First-principles data

IGZO (ZnInGaO₄) [R3m, No. 160], Br dopant on an O site (BrO), substitutional site 3a, first coordination shell 1 × Ga and 3 × Zn, average site-to-neighbour distance 1.98 Å by HSE => d_min(Br–Zn), q = +1 2.40 Å, displacement of Br from the lattice site in charge state +1 0.32 Å